According to r²SCAN+rVV10, MoCl5 adsorbed on bare Ge(100), with buckled dimers (p(2×2)) (coverage 0.78 per nm², intact) has a shortest Cl_ads–Ge_surf bond distance of 2.35 Å and a largest Mo-Cl bond length change, adsorbed minus free molecule of 0.247 Å.